[DFT-PBEsol] RuCo3Ni2(11-20) surface [P3m1], 5.1 Å thick film: electron work function = 4.60 eV
[rev-vdW-DF2] rhombohedral CrCl3: me* = 2.52 m_e
[r2SCAN+rVV10] TaW2CN2(0 1 0) surface [Amm2], 17.6 Å thick film: electron work function = 4.82 eV
[PBE+D3(BJ)] CuPt-ordered InGaAs2(11-20) surface [R3m], 10.4 Å thick film: ionisation energy = 4.87 eV
[SevenNet-l3i5+D3(BJ) (machine-learned potential)] CuAlNCl [P3m1]: volume = 13.7 Å^3/atom
[DFT-PBE] TiAl3C3 [P6_3/mmc], substitutional P impurity at the C site (P_C) (3-fold site), 1-in-18 replacement: a-axis lattice constant = 3.338 Å, c-axis lattice parameter = 16.47 Å, mean dopant-site bond length (CN = 3) = 2.355 Å, atomic volume change ΔΩ/Ω0 = 2.564 %
[DFT-r2SCAN] GeSi3 [Pmma]: a-axis lattice constant = 3.884 Å, lattice parameter b = 3.884 Å, c-axis lattice parameter = 10.97 Å
[DFT-PBEsol] ScInN2 [Pmmn]: average ε∞ = 9.273, orientationally averaged refractive index in the long-wavelength limit = 3.045